DFT results

1. monoclinic Tl2BiPuSe4 (No. 10): r2SCAN+rVV10 shifted to the HSE06 gap long-wavelength refractive index 3.28, high-frequency dielectric constant 10.8, refractive index at 589 nm 4.09, birefringence Δn at long wavelengths 0.100, double refraction for 589 nm light 0.134, direct absorption edge (α = 1 μm⁻¹) 1.63 eV
2. monoclinic C11H9F2NO3 (No. 4): r2SCAN+rVV10 shifted to the HSE06 gap long-wavelength refractive index 1.67, high-frequency dielectric constant 2.78, refractive index at 589 nm 1.70, birefringence Δn at long wavelengths 0.112, double refraction for 589 nm light 0.125, Abbe number Vd 34
3. triclinic Cs2Cu2Te3 (No. 2): r2SCAN+rVV10 shifted to the HSE06 gap long-wavelength refractive index 2.91, high-frequency dielectric constant 8.47, refractive index at 589 nm 3.23, birefringence Δn at long wavelengths 1.038, double refraction for 589 nm light 1.625, direct absorption edge (α = 1 μm⁻¹) 1.31 eV
4. monoclinic KYMgS3 (No. 11): r2SCAN+rVV10 shifted to the HSE06 gap long-wavelength refractive index 2.03, high-frequency dielectric constant 4.11, refractive index at 589 nm 2.10, birefringence Δn at long wavelengths 0.094, double refraction for 589 nm light 0.111, Abbe number Vd 19
5. orthorhombic NiP2TeO9 (No. 62): r2SCAN+U shifted to the HSE06 gap long-wavelength refractive index 1.70, high-frequency dielectric constant 2.89, refractive index at 589 nm 1.73, birefringence Δn at long wavelengths 0.048, double refraction for 589 nm light 0.048, Abbe number Vd 35
6. trigonal Sr3Po2Se (No. 164): r2SCAN+rVV10 shifted to the HSE06 gap long-wavelength refractive index 2.44, high-frequency dielectric constant 5.96, refractive index at 589 nm 2.69, birefringence Δn at long wavelengths 0.007, double refraction for 589 nm light 0.008, direct absorption edge (α = 1 μm⁻¹) 2.63 eV
7. monoclinic C10H12CdN2O8S2 (No. 14): r2SCAN+rVV10 shifted to the HSE06 gap long-wavelength refractive index 1.71, high-frequency dielectric constant 2.92, refractive index at 589 nm 1.74, birefringence Δn at long wavelengths 0.243, double refraction for 589 nm light 0.269, Abbe number Vd 34
8. monoclinic Rb2S2O3·H2O (No. 12): r2SCAN shifted to the HSE06 gap long-wavelength refractive index 1.66, high-frequency dielectric constant 2.77, refractive index at 589 nm 1.69, birefringence Δn at long wavelengths 0.109, double refraction for 589 nm light 0.121, Abbe number Vd 41